Calculated properties

WNi₂Rh (Pmmn) | DFT (r2SCAN) | spectral reflectance R(λ) at 450 nm: 64 % | spectral reflectance R(λ) at 550 nm: 63 % | spectral reflectance R(λ) at 633 nm: 64 % | spectral reflectance R(λ) at 650 nm: 63 %
HfSbSe₄ (C2/m) | r2SCAN+rVV10 | absorption cross section per unit volume of a small sphere in water from 400 to 700 nm: 8.6 μm²/μm³ | absorption cross section per unit volume of a small sphere in water from 700 to 1350 nm: 4.2 μm²/μm³
Rb2PdAuO4 (Amm2) | r2SCAN shifted to the HSE06 gap | refractive index for 589 nm light polarised parallel to the a-axis: 0.02 | refractive index nb at 589 nm: 1.64 | index of refraction along c at a wavelength of 589 nm: 2.17
Sr₂TmReO₆ (Fm3̄m) | DFT (r2SCAN) | stiffness matrix element C11: 309 GPa | stiffness matrix element C12: 92.5 GPa | stiffness matrix element C44: 51.6 GPa
tin(II) diphosphate (P1̄) | r2SCAN+rVV10 | formation enthalpy: -2.09 eV atom⁻¹
Pd5Bi2Sb2 (C2/m) | DFT (r2SCAN) | Vzz at the Bi nucleus: -16.2 ×10²¹ V/m² | electric field gradient asymmetry η at the bismuth nucleus: 0.01 | Bi quadrupolar coupling constant CQ (absolute value): 166 MHz | highest NQR transition frequency for Bi: 27.6 MHz | Vzz at the Sb nucleus: -8.01 ×10²¹ V/m² | electric field gradient asymmetry η at the antimony nucleus: 0.79
ZrBeSi (P6₃/mmc) | DFT (r2SCAN) | imaginary part of the interband dielectric function at 3 eV: 15 | imaginary part of the interband dielectric function at 5 eV: 11
ordered SnTe₀.₅S₁.₅ (C2/m) | r2SCAN+rVV10 | mean Sn Bader volume: 16.0 Å3 | mean Te Bader volume: 37.0 Å3 | mean S Bader volume: 28.4 Å3
Sr₃ZnAl₃ (C2/m) | DFT (r2SCAN) | spectral reflectance R(λ) at 450 nm: 50 % | spectral reflectance R(λ) at 550 nm: 53 % | spectral reflectance R(λ) at 633 nm: 53 % | spectral reflectance R(λ) at 650 nm: 52 %
Tl2Pd2US4 (C2/m) | DFT (r2SCAN) | average Bader charge of Tl: 0.59 e | average Bader charge of Pd: 0.10 e | average Bader charge of U: 2.09 e | average Bader charge of S: -0.87 e
Sr2TaNb4O9 (P4/mmm) | DFT (r2SCAN) | imaginary part of the interband dielectric function at 3 eV: 5.5 | imaginary part of the interband dielectric function at 5 eV: 3.7
Al₂(SeO₃)₃·6H₂O (P6̄2c) | r2SCAN+rVV10 | energy offset between the first and second valence bands: 0.00 eV
MnRh₄CuGa₂ (P4/mmm) | DFT (r2SCAN) | stiffness matrix element C11: 343 GPa | stiffness matrix element C12: 104 GPa | stiffness matrix element C13: 172 GPa | stiffness matrix element C33: 279 GPa | stiffness matrix element C44: 119 GPa | stiffness matrix element C66: 52.7 GPa
AgPdO₂ (I4₁22) | r2SCAN shifted to the HSE06 gap | static index of refraction (electronic only): 3.66 | high-frequency dielectric constant: 13.4 | real refractive index (589 nm): 2.32 | birefringence in the long-wavelength limit: 0.586 | birefringence at 589 nm: 0.345 | energy at which direct absorption first reaches 1 per micrometre: 1.46 eV
erbium disilicide (Cmcm) | DFT (r2SCAN) | K0: 91 GPa
Cs3Cu2Cl7 (Ccce) | r2SCAN+rVV10 | net magnetization: 0.00 μB/atom
Zr2MnFe (Fm-3m) | DFT (r2SCAN) | mean Zr Bader volume: 16.1 Å3 | mean Mn Bader volume: 19.5 Å3 | mean Fe Bader volume: 19.9 Å3
C16H14N4 (P-1) | r2SCAN+rVV10 | electron effective mass along a direction 14° from [111]: 4.6 m_e | electron effective mass at 10° from the a axis: 11 m_e | electron effective mass along a direction 8° from [011̄]: 14 m_e
Rb₄Ac₃ScS₈ (R3̄m) | r2SCAN+rVV10 | Rb 4p PDOS per atom integrated over occupied states: 6.0 | occupied Rb 4p band centre relative to the VBM: -9.95 eV | Sc 3d PDOS per atom integrated over occupied states: 1.5 | Ac 6d PDOS per atom integrated over occupied states: 1.8 | Ac 5f PDOS per atom integrated over occupied states: 0.5 | occupied Ac 5f band centre relative to the VBM: -2.04 eV
HfTi₂Ni₄As₄ (Pm) | DFT (r2SCAN) | mean Hf Bader volume: 13.2 Å3 | mean Ti Bader volume: 10.3 Å3 | mean Ni Bader volume: 12.7 Å3 | mean As Bader volume: 20.1 Å3
Cs₂UI₂Br₄ (I4/mmm) | hybrid DFT (HSE06) | calculated direct band gap: 3.01 eV
La₂AgAl₇ (P4̄m2) | DFT (r2SCAN) | unscreened Drude plasma frequency ħω_p: 2.48 eV | minimum unscreened plasma energy over polarizations: 2.12 eV | lowest plasmon frequency: 13.24 eV | plasmonic FOM (−Re ε/Im ε) at 633 nm: 0.17 | fraction of incident sunlight absorbed by an opaque specimen: 37 % | luminous transmittance T_lum for a 10 nm thin film: 17 %
Mg₄Ir₂Au (I4/mmm) | DFT (r2SCAN) | N(EF) with SOC: 0.31 per eV per atom
Sc₅MgAu₆ (Immm) | DFT (r2SCAN) | density of states at the Fermi level: 0.54 per eV per atom